Computed values

PET-MAD-S 1.6 (machine-learned potential) gives KHCl<sub>2</sub> [No. 166] a V/N of 30.5 Å^3/atom.

LMBJ gives ScGaN2 [P4/nmm] (on the lattice of ScAlN2) a calculated lowest direct bandgap of 1.467 eV.

SOGGA gives Ga<sub>2</sub>Al [No. 123] (remark: doubtful) a density of states within about 0.2 eV of the Fermi energy of 0.409 states/eV per atom.

HSE predicts that barium hexafluorostannate (BaSnF6) [No. 225] ((001) plane strained biaxially by +1.6%) (remark: without LO-TO splitting) has a highest phonon wavenumber at q = 0 (without LO–TO splitting) of 590 1/cm.